DFT results

At the r2SCAN+rVV10 level, an O vacancy near the a-Al<sub>2</sub>O<sub>3</sub>/monolayer-WSe<sub>2</sub> interface (3-coordinated site (all Al) in amorphous Al<sub>2</sub>O<sub>3</sub>, 2.5 Å away from interface 2) (remark: one site in one model; a metastable level in HSE06; not converged with the cell's size; a lower structure may be missing; the same calculation in HSE06 missed its lab check) shows a trap energy above the valence band of 1L WSe<sub>2</sub>, +2/+1 transition of 0.55 eV.